First-principles data

[HSE06] cubic Y2O3 (Ia-3), Cu on Y's site, charge +1, spin 1/2, on the Y site with 6 O at a mean 2.28 Å, about C1 symmetry, nucleus: Y with 6 O at 2.20 to 2.29 Å, 2.27 Å from the atom with the most spin (remark: hardly checked against measurements for such a metal; the isotropic part lacks core polarization): smallest-magnitude principal component of A(⁸⁹Y) = 7.79 MHz, intermediate-magnitude principal value of the ⁸⁹Y hyperfine tensor = 8.14 MHz, ⁸⁹Y principal hyperfine coupling constant (largest in magnitude) = 8.46 MHz